formula; symmetry; functional; occupation n_3d per Fe atom; barycentre of the filled part of the Fe 3d band referenced to the Fermi energy [eV]; occupation n_3d per Ni atom; barycentre of the filled part of the Ni 3d band referenced to the Fermi energy [eV]; occupation n_3p per Al atom; barycentre of the filled part of the Al 3p band referenced to the Fermi energy [eV]
Fe2Ni4Al27; P1; r²SCAN; 7.3; -1.75; 8.9; -3.07; 2.1; -4.30